First-principles data

formula & space group & method & remark & ΔH_mix relative to Mg3As2 (Pn-3m) and Mg3Sb2 (Pn-3m) [meV/atom] \\
\hline
Mg6SbAs3 & R-3m & SCAN & doubtful: the cell and its end members may not have kept one structure & 5.788 \\